When Al substituting for Hf next to N substituting for O in monoclinic HfO2 (charge +3, spin 1/2, on the O site with 3 Hf at a mean 2.08 Å, about C1 symmetry, nucleus: Hf with 6 O at 2.00 to 2.24 Å and 1 N at 2.84 Å, 2.84 Å from the atom with the most spin) is calculated with HSE06 (remark: the isotropic part lacks core polarization), the ¹⁷⁷Hf principal hyperfine coupling constant (smallest in magnitude) is 1.09 MHz, the intermediate-magnitude principal value of the ¹⁷⁷Hf hyperfine tensor is -3.51 MHz and the largest-magnitude principal value of the ¹⁷⁷Hf hyperfine tensor is -4.90 MHz.